DFT results

compound & symmetry & system & method & result \\
\hline
Al2 As2 Cs2 S1 & C2/m & 4 GPa & HSE06 hybrid DFT & distance from As to its farthest first-shell neighbor 2.478 Å; dilatation ΔV/V -10.62 % \\
Al3 As1 B1 P3 & Pmm2 & biaxial ε$_∥$ = +0.75%, (001) plane & r2SCAN meta-GGA & distance from As to its farthest first-shell neighbor 2.410 Å; out-of-plane strain ε$_⊥$ for the (001) orientation -0.595 % \\
As1 Na2 P1 S4 & P1 & uniaxially strained by +2% along [001] & r2SCAN meta-GGA & distance from As to its farthest first-shell neighbor 2.353 Å \\
As1 Br1 S1 & P$\bar{1}$ & 4 GPa & rVV10 & distance from As to its farthest first-shell neighbor 2.874 Å; dilatation ΔV/V -10.97 % \\
As1 Ga3 In1 P3 & Amm2 & uniaxially strained by +0.5% along [001] & HSE06 hybrid DFT & distance from As to its farthest first-shell neighbor 2.487 Å; average transverse strain -0.156 % \\
As2 B1 Rb3 & C2/c & 3 GPa & HSE06 hybrid DFT & distance from As to its farthest first-shell neighbor 1.852 Å; dilatation ΔV/V -13.01 % \\
As3 Ga3 In1 N1 & Pm & biaxial ε$_∥$ = +3%, (010) plane & r2SCAN meta-GGA & distance from As to its farthest first-shell neighbor 2.731 Å; out-of-plane strain ε$_⊥$ for the (010) orientation -1.619 % \\
Al2 As4 Sr3 & C2/c & biaxial ε$_∥$ = +1.5%, (100) plane & r2SCAN meta-GGA & distance from As to its farthest first-shell neighbor 2.544 Å; out-of-plane strain ε$_⊥$ for the (100) orientation -0.983 % \\